{"compound": "AlScN2", "space_group": "P4/mmm", "system": "neutral vacancy on the scandium sublattice, 64 atoms/cell", "method": "GGA-PBEsol", "mean outward NN displacement Δr around the defect [angstrom]": 0.051, "maximum displacement of a host atom from its unrelaxed position [angstrom]": 0.196}